Computed values

At the r2SCAN meta-GGA level, Cu4SnAs4P6 (space group R3m, no. 160) shows a shear elastic modulus of 45 GPa and a modulus of elasticity in tension of 109 GPa.

At the Boltzmann equation in the hybrid HSE06 level, Ba2TaVO6 (space group I4/mmm) (temperature: 300, grain: 50) (remark: without scattering by spins) shows a direction-averaged lattice thermal conductivity κ_lat at 300 K from the HSE06 phonon BTE of 7.56 W m-1 K-1, a HSE06 Boltzmann-transport lattice thermal conductivity κl along the poorest-conducting direction at 300 K of 6.48 W m-1 K-1, a κL,max/κL,min at 300 K (HSE06, BTE) of 1.25 and a directionally averaged HSE06 κL at 300 K with 50 nm grains of 4.4 W m-1 K-1.

According to r2SCAN meta-GGA, SrCaNi2H6 (space group P4/mmm, no. 123) has a formation energy of -0.48 eV per atom.

According to DFT (PBEsol), a (10-10)-oriented TiTaRe2 surface (space group R-3m, no. 166) has a surface energy σ of 3.55 J/m².